Computed values

formula & case & theory & remark & equilibrium charge state for E$_{F}$ = E$_{VBM}$ of a-La$_{2}$O$_{3}$ [e] & charge state of lowest formation energy at the conduction band minimum of amorphous La$_{2}$O$_{3}$ [e] \\
\hline
hydrogen interstitial near the heterointerface of an amorphous La$_{2}$O$_{3}$ film on amorphous SiO$_{2}$ & in amorphous La$_{2}$O$_{3}$, 1.6 Å away from interface 2, relaxed coordination 1 × La + 1 × O in charge state +1 and 3 × La in charge state -1 & HSE06 & one site in one model; shallow levels aren't counted & 1 & -1 \\